Computed values

formula; space group; system; theory; remark; result
Ga-Zn-O in the amorphous phase (Ga:Zn at. ratio 1:1); -; O atom (bonded to 3 Ga at 1.84 to 1.93 Å), sample 4, generated by quenching, no defect introduced; LAK on r2SCAN geometries; "such values missed their lab check; a learned potential made the glass"; ¹⁷O C_Q 5.56 MHz
zinc blende BN; -; Be_B-O_N associate, charge 0, atom: N with 3 B at 1.52 to 1.54 Å and 1 Be at 1.63 Å, 1.6 Å from the defect; HSE06 ΔSCF on r2SCAN geometries; such values missed their lab check; N 1s binding energy shift with respect to the pristine bulk -0.95 eV
AlN:S (P6₃mc) with [S] = 6.7×10²⁰ cm⁻³ (1.39% of N sites); -; neutral dopant superlattice, lattice fixed at the undoped r2SCAN value, Cs site, without SOC; TASK on r2SCAN geometries; "not checked against measurements; one dopant per cell can't show mixed charge states"; host-band free-carrier density normalised to the dopant density 0.00
cubic RuAl(311) surface; No. 221; Ru termination, Al site 1.12 Å deeper than the outermost atom, 16.2 Å slab with Al-terminated back face, cleaved at a 0.45 Å interplanar gap, geometry optimized with 1×1 periodicity; DFT (r2SCAN); r2SCAN probably overstates the clean faces' magnetism; "out-of-plane displacement Δz from the bulk site (positive outward) -0.03 Å; lateral displacement relative to the bulk-terminated position 0.18 Å; Bader charge 1.84 e; minimum Al-Ru distance 2.503 Å; atomic magnetic moment 0.00 μB"
the reaction MoOCl* → MoO* + Cl* on Si-terminated Mo3Si(110) precovered with 11.8 O per nm²; -; 1.35 nm² cell; optB88-vdW//rev-vdW-DF2; "the same calculation in rev-vdW-DF2 missed its lab check on clean surfaces' barriers; the surface itself rearranges; the layer rearranges into a higher form than its reference, and a lower one may exist; the layer has a lower arrangement that the search missed; the barrier may be too high, as the path starts above the reactants' lowest state"; forward barrier Ea,fwd, referenced to the adsorbed reactant 1.66 eV
Ga-Zn-O in the amorphous phase (Ga:Zn at. ratio 1:5); -; "O atom (neighbours Ga at 1.87 Å (which has 4 O), Zn at 1.89 Å (3 O), Zn at 1.99 Å (4 O), Zn at 2.37 Å (4 O); 2.66 Å from the defect) at an O vacancy (charge +2; the missing O was bonded to 1 Ga and 2 Zn; nearest metals Zn at 2.2 Å, Zn at 2.3 Å, Ga at 2.7 Å, Ga at 3.1 Å and Zn at 3.3 Å)"; HSE06 on r2SCAN geometries; "such values missed their lab check; a learned potential made the glass; includes a lasting rearrangement of the glass"; "¹⁷O C_Q 3.77 MHz; electric field gradient asymmetry parameter 0.44"
rutile SnO2; -; N_O-N_O associate, q = -1, S = 1/2, approximate Cs symmetry; PBEsol on HSE06 geometries; -; "spin population summed over all N atoms 0.93 electrons; spin population summed over all O atoms 0.08 electrons; spin population summed over all Sn atoms -0.01 electrons"
the reaction CH3OH* → CH2OH* + H* on Ir(111) precovered with 7.8 Cl per nm²; -; 1.03 nm² cell; harmonic transition-state theory on r2SCAN+rVV10//rev-vdW-DF2; "the same calculation in rev-vdW-DF2 missed its lab check on clean surfaces' barriers; the layer rearranges into a higher form than its reference, and a lower one may exist; the barrier may be too high, as the path starts above the reactants' lowest state; the search may have missed a lower arrangement of the layer"; "log₁₀ of the forward rate constant kf (s⁻¹) at 200 °C 2.1; log₁₀ of the forward rate constant kf (s⁻¹) at 300 °C 4.0; log₁₀ of the forward rate constant kf (s⁻¹) at 400 °C 5.4; log10 kb (s⁻¹ per site, unit coverages) at 300 °C 9.1"
gas-phase abstraction by CH3 from Ni(dmap)2, giving Ni(CH3N(CH3)CHCH(CH3)O)(dmap) and CH4; -; dmap: 1-dimethylamino-2-propoxide; r2SCAN-D4//ωB97X-D3(BJ) (ωB97X-V for some structures); "the same calculation in ωB97M-V missed its lab check on transition metals' reaction enthalpies; spin-contaminated"; ΔrH(298 K) -77.9 kJ mol⁻¹
amorphous SiO2 slab bearing 4.1 OH per square nanometer of surface; -; "band of the O-H stretch of weakly hydrogen-bonded OH bonded to Si (one mode per cell) at the reacting site after the step O-H* + O-Ru(EtCp)* → (O)2Ru* + EtCpH (earlier: Ru(EtCp)(dmpd) binds at O-H and loses dmpd as Hdmpd; dmpd = 2,4-dimethylpentadienyl), supercell cross-section 1.5 nm²"; rev-vdW-DF2; "such values missed their lab check in r2SCAN+rVV10; one small patch, and a learned potential made the glass; the product may have lower forms"; vibrational frequency in the harmonic approximation 3646 cm^-1
isolated Cr adatom on a 1T-HfS2 monolayer; -; -; r2SCAN+rVV10; may depend on the cell and k-mesh; "shortest distance to an S atom at the transition state of the lowest-barrier hop 2.33 Å; adatom z coordinate at the saddle point of the easiest hop, with the clean surface's topmost atom at z = 0 1.34 Å; Bader charge at the transition state of the lowest-barrier hop 0.90 e; abs(μ_spin) on the adatom (Hirshfeld, easiest-hop saddle) 4.40 μB"
aqueous conversion of [Zr(C4H2O4)(OH)2(H2O)2] (octahedral, singlet, ligand bound by 2 carboxyl O) to [Zr(C4H3O4)(OH)3(H2O)3] (capped octahedral, singlet, ligand bound by 1 carboxyl O, protonated at carboxyl O); -; "balanced by liquid water; ligand, in any protonation state: maleate"; ωB97M-V/SMD//B3LYP-D4 with 12 explicit outer waters and a learned potential's vibrations; "not checked against measurements; unsure by about 10 kJ/mol"; ΔG° at 25 °C 28.0 kJ mol⁻¹
amorphous In-Ga-Zn oxide (In:Ga:Zn = 10:1:1); -; "O atom (bonded to 2 In and 1 Zn; 3.06 Å from the defect) at interstitial H (charge -1; as H on metal; nearest metals Zn at 1.8 Å, In at 1.9 Å, In at 2.9 Å, In at 3.3 Å and In at 3.4 Å)"; HSE06 on r2SCAN geometries; "such values missed their lab check; a learned potential made the glass; the structure isn't a minimum in HSE06; usually not the lowest form at this charge"; ¹⁷O C_Q 2.46 MHz
monoclinic Ga2O3; -; Se_O center, at the O site with 3 Ga neighbors (average distance 1.91 Å), spin moment 0 μB in the +2 charge state and 1 μB in the +1 charge state; DFT (r2SCAN); "a lower electronic state was found; one charge is never the lowest (negative U); one vibration describes it poorly; such values missed their lab check"; "Huang–Rhys S of the final charge state +2 after a vertical transition at the geometry of charge state +1 30; effective phonon energy ħΩ in charge state +2, along the +2/+1 configuration coordinate 49 meV; effective phonon energy ħΩ in charge state +1, along the +2/+1 configuration coordinate 31 meV"
In-Ga-O in the amorphous phase (In:Ga at. ratio 1:2); -; "O atom (of a hydroxyl; neighbours Ga at 1.85 Å (which has 4 O), In at 2.15 Å (6 O); H at 0.974 Å; 0.97 Å from the defect) at interstitial H (charge +1; as a hydroxyl; nearest metals Ga at 2.4 Å, In at 2.6 Å, In at 2.7 Å, In at 3.0 Å and Ga at 3.1 Å), 1 eV broadening, energies calibrated against the measured ZnO peak"; LAK with a full core hole on r2SCAN geometries; "such values missed their lab check; a learned potential made the glass"; "O K-edge absorption onset at a cross section of 0.25 Mb 534.08 eV; absorption-weighted mean photon energy ⟨E⟩ at the O K edge from 528 to 548 eV 539.48 eV; X-ray absorption peak energy Ep (O K edge, 1st of 2 peaks) 536.2 eV; energy of the 2nd of 2 maxima in the oxygen K-edge X-ray absorption spectrum 537.8 eV"
O_i defect in amorphous Ga-Zn oxide, cation ratio Ga:Zn = 2:1; -; at a site where it rests at charge 0 as a peroxide ion, with O bonded to Ga at 1.90 Å, and O bonded to Zn at 2.05 Å, Zn at 2.08 Å, Ga at 2.19 Å; hybrid DFT (HSE06); "a learned potential made the glass; not checked against measurements, and a related check on crystals missed; the RPA puts such levels lower in energy; one site in one model; includes a lasting rearrangement of the glass"; (2−/0) transition level below the conduction band 1.28 eV